gaseous InMe2(OMe), name: methoxodimethylindium by ωB97X-D3(BJ) → charge on the In atom from Hirshfeld population analysis (HPA) 0.66 e, q_Hirshfeld per Me ligand -0.15 e, Hirshfeld (stockholder) charge of coordinated methoxide -0.35 e
gaseous InH2(NHtBu), name: (tert-butylamido)dihydridoindium by ωB97X-D3(BJ) → charge on the In atom from Hirshfeld population analysis (HPA) 0.48 e, Hirshfeld partial charge of each terminal H ligand at the In center -0.14 e, Hirshfeld charge on the tert-butylamido ligand -0.19 e
gaseous In(OiPr)3⁺, doublet, cation of: triisopropoxoindium by ωB97X-D3(BJ) → charge on the In atom from Hirshfeld population analysis (HPA) 0.79 e, least positive Hirshfeld charge on one isopropoxo ligand -0.08 e, most positive Hirshfeld charge on one isopropoxo ligand 0.37 e, Hirshfeld spin density on In 0.01, lowest Hirshfeld spin population on one isopropoxo ligand 0.00, highest Hirshfeld spin population on one isopropoxo ligand 0.98
gaseous InMe(NHtBu)⁺, singlet, cation of: (tert-butylamido)(methyl)indium by ωB97X-D3(BJ) → charge on the In atom from Hirshfeld population analysis (HPA) 0.87 e, Hirshfeld partial charge on the methyl (Me) ligand 0.04 e, Hirshfeld charge on the tert-butylamido ligand 0.09 e
gaseous InMeF, name: fluoro(methyl)indium by ωB97X-D3(BJ) → charge on the In atom from Hirshfeld population analysis (HPA) 0.51 e, Hirshfeld partial charge on the methyl (Me) ligand -0.10 e, charge on the F atom from Hirshfeld population analysis (HPA) -0.40 e, Hirshfeld spin density on In 0.65, Hirshfeld spin population on the methyl ligand 0.29, Hirshfeld spin density on F 0.06
gaseous InHBr2⁻, doublet, anion of: dibromohydridoindium by ωB97X-D3(BJ) → charge on the In atom from Hirshfeld population analysis (HPA) 0.08 e, charge on the H atom from Hirshfeld population analysis (HPA) -0.19 e, Hirshfeld charge on each Br atom -0.45 e, Hirshfeld spin density on In 0.70, Hirshfeld spin density on H 0.13, Hirshfeld spin population per Br atom 0.09
gaseous InMe2(vinyl)⁻, doublet, anion of: dimethyl(vinyl)indium by ωB97X-D3(BJ) → charge on the In atom from Hirshfeld population analysis (HPA) 0.12 e, q_Hirshfeld per Me ligand -0.35 e, vinyl group Hirshfeld charge -0.42 e, Hirshfeld spin density on In 0.74, spin population (Hirshfeld) of each Me ligand 0.08, Hirshfeld ρ_spin(vinyl) 0.10
gaseous InFCl2⁺, doublet, cation of: dichlorofluoroindium by ωB97X-D3(BJ) → charge on the In atom from Hirshfeld population analysis (HPA) 1.03 e, charge on the F atom from Hirshfeld population analysis (HPA) -0.24 e, Hirshfeld charge on each Cl atom 0.10 e, Hirshfeld spin density on In 0.00, Hirshfeld spin density on F 0.00, Hirshfeld spin population per Cl atom 0.50